First-principles data

Calculations on ordered NaVBr2.5Cl0.5 (Amm2, no. 38) with HISS (remark: not the ground state) yield a conduction-band effective mass of 0.42 m₀. With DFT-r2SCAN, we obtain for IrCsSe2 (R3m, no. 160) a conduction-band effective mass of 0.41 m₀.